W substituting for Ru at the RuAl(110)/N-terminated TiN(111) coincidence interface (one solute atom per 1.64 nm², matched at 13:21 surface cells, rotated by 11.3°, TiN strained by 1.7% and -1.2%) was studied in DFT-r2SCAN (remark: not checked against measurements; an idealized interface, with no sites tried inside the TiN; the host has moments that may be an artifact), where its E_seg at the TiN fracture surface vs. a bulk RuAl substitutional site (negative = bound) equals -1.28 eV.